Calculated properties

| Formula | Symmetry | Case | Functional | Remark | Result |
|---|---|---|---|---|---|
| Ba5Cr5O14 | P-3m1 | - | PBEsol | not the ground state | VRH shear modulus G 48.49 GPa; modulus of elasticity (Hill average) 127.0 GPa; single-crystal elastic constant C11 175.0 GPa; single-crystal elastic constant C12 77.74 GPa |
| Zn2AgY3(110) surface | P4/mmm | 10.0 Å slab | r2SCAN | - | electronic density of states near the Fermi level (within about 0.2 eV) 0.881 states/eV per atom |
| InZr4Hf | P2/m | - | r2SCAN | - | Debye temperature from elastic constants 263.0 K |
| IrGe4 | P3121 | bismuth-for-iridium substitution, 1 out of 6 | PBEsol | - | substitution energy E_sub 3.5 eV |